compound & case & functional & remark & result \\
\hline
pristine (111) facet of Au & ordered monolayer of the sulfonic acid C12H26O3S (R-SO3H → RSO3* + ½ H2, R = dodecyl), 3.43 molecules/nm², 1 per cell & r2SCAN+rVV10 on rev-vdW-DF2 geometries & not checked against measurements; without the herringbone reconstruction & energy change per molecule on reaction of the gas with the uncoated surface (negative if energy is released) -1.11 eV; bare-substrate work function 5.26 eV \\
pristine (111) facet of Ir & ordered monolayer of the amine C8H19N (R-NH2 → RNH2*, R = octyl), 3.93 molecules/nm², 1 per cell & rev-vdW-DF2 & not checked against measurements; a thicker slab probably binds a little more strongly & energy change per molecule on reaction of the gas with the uncoated surface (negative if energy is released) -1.79 eV; area-normalised energy of reaction between the uncoated substrate and the vapour (negative when exothermic) -7.0 eV/nm² \\
bare w-ZnO(10-10) & ordered monolayer of the thiol C2H6S (R-SH → RS* + H*, R = ethyl, H* on a surface anion), 3.98 molecules/nm², 2 per cell & r2SCAN+rVV10 on rev-vdW-DF2 geometries & not checked against measurements & energy change per molecule on reaction of the gas with the uncoated surface (negative if energy is released) -2.11 eV \\
pristine (-111) facet of monoclinic-phase ZrO$_{2}$ & ordered monolayer of the phosphonic acid C7H9O3P (R-PO(OH)2 → RPO3H* + H*, R = benzyl, H* on a surface anion), 2.25 molecules/nm², 1 per cell & optB88-vdW on rev-vdW-DF2 geometries & not checked against measurements; protons moved, so the layer isn't quite the equation's product & energy change per molecule on reaction of the gas with the uncoated surface (negative if energy is released) -4.13 eV \\
adsorbate-free NiAl(110) & ordered monolayer of the alcohol C12H26O (R-OH → RO* + ½ H2, R = dodecyl), 4.33 molecules/nm², 1 per cell & optB88-vdW on rev-vdW-DF2 geometries & not checked against measurements & energy change per molecule on reaction of the gas with the uncoated surface (negative if energy is released) -2.40 eV \\
pristine (110) surface of rutile TiO$_{2}$ & ordered monolayer of the carboxylic acid C11H5F17O2 (R-COOH → RCOO* + H*, R = 1H,1H,2H,2H-perfluorodecyl, H* on a surface anion), 2.61 molecules/nm², 1 per cell & rev-vdW-DF2 & not checked against measurements; sensitive to the slab's thickness & energy change per molecule on reaction of the gas with the uncoated surface (negative if energy is released) -2.41 eV; area-normalised energy of reaction between the uncoated substrate and the vapour (negative when exothermic) -6.3 eV/nm² \\
bare ZrN(100) & ordered monolayer of the carboxylic acid C13H26O2 (R-COOH → RCOO* + ½ H2, R = dodecyl), 3.82 molecules per nm², 2 per cell & rev-vdW-DF2 & not checked against measurements & energy change per molecule on reaction of the gas with the uncoated surface (negative if energy is released) -3.86 eV; area-normalised energy of reaction between the uncoated substrate and the vapour (negative when exothermic) -14.7 eV/nm²; bare-substrate work function 2.73 eV \\
HfO$_{2}$(001) (monoclinic), hydroxylated, 7.6 bridging OH·nm⁻² & ordered monolayer of the aminosilane C8H21NSi (O-H* + R-SiMe2(NMe2) → O-SiMe2R* + HNMe2, R = butyl), 2.53 molecules/nm², 2 per cell & rev-vdW-DF2 & not checked against measurements & energy change per molecule on reaction of the gas with the uncoated surface (negative if energy is released) -0.98 eV; area-normalised energy of reaction between the uncoated substrate and the vapour (negative when exothermic) -2.5 eV/nm² \\
pristine (111) facet of Ag & ordered monolayer of the phosphonic acid C6H7O3P (R-PO(OH)2 → RPO3H* + ½ H2, R = phenyl), 3.97 molecules/nm², 2 per cell & rev-vdW-DF2 & not checked against measurements & energy change per molecule on reaction of the gas with the uncoated surface (negative if energy is released) -1.42 eV; area-normalised energy of reaction between the uncoated substrate and the vapour (negative when exothermic) -5.6 eV/nm²; bare-substrate work function 4.80 eV \\
pristine (111) facet of Rh & ordered monolayer of the alcohol C4H10O (R-OH → RO* + ½ H2, R = butyl), 4.6 molecules/nm², 2 per cell & optB88-vdW on rev-vdW-DF2 geometries & not checked against measurements & energy change per molecule on reaction of the gas with the uncoated surface (negative if energy is released) -0.70 eV \\
pristine (111) facet of Ni & ordered monolayer of the alkyne C14H26 (R-C≡CH → RCC* + ½ H2, R = dodecyl), 3.85 molecules/nm², 1 per cell & r2SCAN+rVV10 on rev-vdW-DF2 geometries & not checked against measurements & energy change per molecule on reaction of the gas with the uncoated surface (negative if energy is released) -2.84 eV; bare-substrate work function 5.00 eV \\
pristine (110) facet of Ta & ordered monolayer of the alcohol C8H18O (R-OH → RO* + ½ H2, R = octyl), 5.21 molecules/nm², 2 per cell & BEEF-vdW on rev-vdW-DF2 geometries & not checked against measurements & energy change per molecule on reaction of the gas with the uncoated surface (negative if energy is released) -2.21 eV; bare-substrate work function 5.01 eV \\
bare Co(0001) & ordered monolayer of the thiol C11H25NS (R-SH → RS* + ½ H2, R = 11-aminoundecyl), 4.76 molecules per nm², 1 per cell & optB88-vdW on rev-vdW-DF2 geometries & not checked against measurements & energy change per molecule on reaction of the gas with the uncoated surface (negative if energy is released) -3.01 eV \\
bare CoSi2(111), ending in a Si-Co-Si trilayer & ordered monolayer of the carboxylic acid C11H5F17O2 (R-COOH → RCOO* + ½ H2, R = 1H,1H,2H,2H-perfluorodecyl), 3.28 molecules/nm², 2 per cell & rev-vdW-DF2 & not checked against measurements & energy change per molecule on reaction of the gas with the uncoated surface (negative if energy is released) -1.70 eV; area-normalised energy of reaction between the uncoated substrate and the vapour (negative when exothermic) -5.6 eV/nm²; bare-substrate work function 5.32 eV \\
bare tetragonal SrTiO3(001), SrO-ended & ordered monolayer of the amine C6H7N (R-NH2 → RNH2*, R = phenyl), 3.3 molecules/nm², 1 per cell & rev-vdW-DF2 & not checked against measurements & energy change per molecule on reaction of the gas with the uncoated surface (negative if energy is released) -1.08 eV; area-normalised energy of reaction between the uncoated substrate and the vapour (negative when exothermic) -3.6 eV/nm² \\
bare TiN(100) & ordered monolayer of C6H6O (R-OH → RO* + ½ H2, R = phenyl), 3.74 molecules per nm², 1 per cell & optB88-vdW on rev-vdW-DF2 geometries & not checked against measurements & energy change per molecule on reaction of the gas with the uncoated surface (negative if energy is released) -1.89 eV \\
pristine (110) facet of W & ordered monolayer of the carboxylic acid C7H5F9O2 (R-COOH → RCOO* + ½ H2, R = 1H,1H,2H,2H-perfluorohexyl), 2.36 molecules/nm², 1 per cell & rev-vdW-DF2 & not checked against measurements; a carboxylate has bent over, and binds through its carbon too & energy change per molecule on reaction of the gas with the uncoated surface (negative if energy is released) -2.74 eV; area-normalised energy of reaction between the uncoated substrate and the vapour (negative when exothermic) -6.5 eV/nm² \\
adsorbate-free AlN(10-10) & ordered monolayer of the carboxylic acid C12H24O2 (R-COOH → RCOO* + H*, R = undecyl, H* on a surface anion), 4.32 molecules/nm², 2 per cell & rev-vdW-DF2 & not checked against measurements & energy change per molecule on reaction of the gas with the uncoated surface (negative if energy is released) -4.77 eV; area-normalised energy of reaction between the uncoated substrate and the vapour (negative when exothermic) -20.6 eV/nm² \\
pristine (110) surface of rutile SnO$_{2}$ & ordered monolayer of the alcohol C10H5F17O (R-OH → RO* + H*, R = 1H,1H,2H,2H-perfluorodecyl, H* on a surface anion), 2.33 molecules/nm², 1 per cell & rev-vdW-DF2 & not checked against measurements; sensitive to the slab's thickness & energy change per molecule on reaction of the gas with the uncoated surface (negative if energy is released) -2.40 eV; area-normalised energy of reaction between the uncoated substrate and the vapour (negative when exothermic) -5.6 eV/nm² \\
pristine (111) facet of Pt & ordered monolayer of the alkyne C8H6 (R-C≡CH → RCC* + ½ H2, R = phenyl), 4.28 molecules/nm², 2 per cell & r2SCAN+rVV10 on rev-vdW-DF2 geometries & not checked against measurements & energy change per molecule on reaction of the gas with the uncoated surface (negative if energy is released) -1.91 eV; bare-substrate work function 5.83 eV \\